1. ordered PbCdS$_{0.5}$Se$_{1.5}$ (space group P3m1, trigonal): mTASK m$_h$* (harmonic average over directions) 0.666 m0
2. C$_8$H$_{26}$Al$_2$N$_4$ (space group P$\bar{1}$, triclinic): r²SCAN+D3(BJ) (remark: doubtful: the cell isn't fully relaxed) m$_h$* (harmonic average over directions) 2.952 m0
3. Cl1 F1 H8 N2 (space group F$\bar{4}$3m, cubic): DFT-r2SCAN m$_h$* (harmonic average over directions) 1.875 m0
4. S3 Se2 Sn1 Te1 Zn5 (space group Cm, monoclinic): DFT-r2SCAN m$_h$* (harmonic average over directions) 0.402 m0
5. B3 In1 N4 (space group Amm2, orthorhombic): TPSS m$_h$* (harmonic average over directions) 0.420 m0
6. ordered TiGe$_{0.5}$Si$_{0.5}$O$_4$ (space group I$\bar{4}$, tetragonal): DFT-PBEsol (remark: doubtful) m$_h$* (harmonic average over directions) 1.539 m0
7. C1 Se1 (space group Pnma, orthorhombic): PBEsol+D3(BJ) (remark: doubtful: it relaxed to a cell whose proportions differ from the given one's by over 8%) m$_h$* (harmonic average over directions) 0.792 m0
8. cubic potassium manganese chloride, -3% biaxial strain in the (111) plane: DFT-r2SCAN (remark: doubtful) m$_h$* (harmonic average over directions) 1.114 m0
9. Cu1 Mg1 P1 (space group P4/nmm, tetragonal): BEEF-vdW (remark: doubtful: the gap is so narrow that the bands may be inverted) m$_h$* (harmonic average over directions) 0.127 m0
10. Sc2SSe2 (space group R3m): DFT (LDA) m$_h$* (harmonic average over directions) 0.787 m0
11. Ga2S2Te (space group I41md), +0.5% uniaxial strain along [100]: DFT-PBEsol (remark: doubtful) m$_h$* (harmonic average over directions) 0.495 m0
12. As1 Nb9 O25 (space group P4/n, tetragonal), +3% uniaxial strain along [110]: DFT-r2SCAN m$_h$* (harmonic average over directions) 3.282 m0, strain energy E$_s$ 7.799 meV per atom, applied uniaxial stress (σ > 0 for tension) 6.011 GPa
13. nitrogen (space group P$\bar{1}$, triclinic), +1.5% uniaxial strain along [010], other dimensions held: r²SCAN+D3(BJ) (remark: doubtful) m$_h$* (harmonic average over directions) 5.233 m0
14. chalcopyrite-type CuPN$_2$: mBJ (remark: doubtful) m$_h$* (harmonic average over directions) 3.123 m0
15. palmierite-type strontium orthovanadate, +2% biaxial strain in the (10-10) plane, other dimensions held: DFT (LDA) (remark: doubtful) m$_h$* (harmonic average over directions) 2.090 m0
16. Cu2 S1 Se2 Si1 (space group Cmc2$_1$, orthorhombic): DFT-PBEsol m$_h$* (harmonic average over directions) 0.617 m0